intermetallic Zr4Cr2IrRh (P4/mmm) was studied in SevenNet-l3i5 (machine-learned potential), where its lowest Γ-point phonon frequency excluding acoustic modes (imaginary reported as negative) equals 29.75 cm-1.